Calculated properties

amorphous SiO2 with 4.1 OH per nm², reaction O-H* + Hf(MeCp)2Me(OMe) → O-Hf(MeCp)2Me* + MeOH (Hf(MeCp)2Me(OMe) = methoxo(methyl)bis(methylcyclopentadienyl)hafnium) at a full inhibitor layer of bis(dimethylamino)dimethylsilane (bound by SiMe2(NMe2)2 + H* → SiC4H12N* + C2H7N; 2.1 per nm²), less one molecule per cell,, 1.45 nm² cell, gas at 10 Pa
functional: transition-state theory on rev-vdW-DF2//r²SCAN+rVV10
remark: not checked against measurements; one patch of a glass that a learned potential made; the reference layer relaxed to a lower form; the slab has a lower form; with estimated vibrations
log10 of the net rate per site in s⁻¹, ignoring competing reactions (150 °C): -4.3
log10 of the net rate per site in s⁻¹, ignoring competing reactions (250 °C): -4.2
log10 of the net rate per site in s⁻¹, ignoring competing reactions (350 °C): -4.1